Simulation summary

* CaSrNI in R3m, #160, neutral Sr monovacancy (VSr), 28-atom supercell, referenced to the pure elements: DFT-r2SCAN energy of formation 4.49 eV
* In2Pd4Ca in P4_2/mnm, #136, (100) surface plane, thickness t = 7.8 Å: TASK work function Φ 3.44 eV
* CrPS4 in C2/m, #12: rev-vdW-DF2 net spin moment 0.50 μ_B/atom
* CrNbCN in R3m, (11-20) surface, 4.6 Å film: DFT-HSE06 (remark: doubtful) work function Φ 3.97 eV
* karelianite (V2O3), (10-11) surface plane, thickness t = 7.9 Å: DFT-PBEsol DOS near EF (about ±0.2 eV) 0.507 states/eV per atom, electron spin polarization in an energy window around EF 21.71 %, highest spin magnetic moment among all atomic sites 0.383 μ_B
* SrHOCl in P6_3mc, #186, I incorporated on the Cl sublattice (ICl), 1 in every 8 substituted: DFT-r2SCAN calculated widest gap in the density of states around EF 5.118 eV, calculated energy separation between the highest filled and lowest empty states 5.118 eV
* MnMoV2, (110) slab, ca. 8 Å thick, outermost manganese exchanged for cobalt: HSEsol (remark: doubtful) DOS near EF (about ±0.2 eV) 0.631 states/eV per atom
* Pt3SnSe8 in P-3m1, #164: HSE06+D3(BJ) DOS near EF (about ±0.4 eV) 0.116 states/eV per atom
* GaCu2Ca2 in C2/c, #15: r2SCAN+D3(BJ) volume per atom 19.9 A^3/atom
* Zn2CdSe2Te in Cm, #8, neutral Se monovacancy (VSe) (next to 1 Cd and 3 Zn), 36-atom supercell, referenced to the pure elements: DFT-PBEsol energy of formation 3.09 eV
* Ga2CuTi6 in P-62m, #189, (10-10) surface plane, thickness t = 6.3 Å: DFT-HSE06 DOS near EF (about ±0.2 eV) 0.755 states/eV per atom
* W2Nb2S7Te in P1, #1, neutral Nb monovacancy (VNb) (4-fold site), 24-atom supercell, referenced to the pure elements: r2SCAN+SOC (remark: doubtful: it includes the strain energy of another functional's geometry) energy of formation 4.51 eV